Computed values

Co-for-Al substitution at the Σ7 (321)[-111] STGB of CsCl-type RuAl, Γ = 1/1.00 atoms/nm² by RPBE (remark: not checked against measurements) -> ΔE_seg for the lowest-energy segregation site, bulk RuAl substitutional reference (negative = attractive) -0.44 eV